{"formula": "β-phase Si3N4 (0001) surface functionalized with NH2 at 6.0 groups/nm² and NH at 6.0 groups/nm²", "case": "etch step (*N)2(*NH)SiF + HF(g) → (*N)2SiF2···*NH2 (HF adding across the Si-N back bond (to *NH); biaxially strained by +4%), supercell cross-section 1.62 nm²", "xc": "r2SCAN+rVV10", "remark": "charges from the smooth valence density", "total Bader charge Q of the gas-derived atoms in the TS structure [e]": -0.27, "net Bader charge on the atoms originating from the gas, with the products adsorbed [e]": -0.37}
{"formula": "OH-terminated SiO2(101) (α-cristobalite, single silanols, 4.9 OH nm⁻²)", "case": "etch step (*O)2SiF2 + SF4(g) → (*O)SiF3 + *OSF3 (SF4 breaking the Si-O back bond; once the site has reacted with 1 HF), supercell cross-section 1.63 nm²", "xc": "r2SCAN+rVV10", "remark": "charges from the smooth valence density", "net Bader charge on the atoms originating from the gas, with the products adsorbed [e]": -0.30}